formula; symmetry; functional; result
MgGaVO4; Imma; HSE; calculated VBM–CBM gap 3.03 eV
ordered Hf0.5Ti1.5Al; P-3m1, No. 164; r²SCAN; "real part of the dielectric constant at a wavelength of 633 nm 5.5; imaginary dielectric function ε2(633 nm) 22"